r2SCAN run on open-framework Si (Si24) [Cmcm], -0.8% uniaxial strain along [010] (remark: without LO-TO splitting) finished: highest phonon wavenumber at q = 0 (without LO–TO splitting) = 542 cm⁻¹; vs measured: unstrained Si (Fd-3m): highest zone-centre phonon = 520 cm⁻¹ (Raman scattering)
HSE06 run on EuAgSn₃ [I4mm] (remark: without LO-TO splitting) finished: highest phonon wavenumber at q = 0 (without LO–TO splitting) = 178 cm⁻¹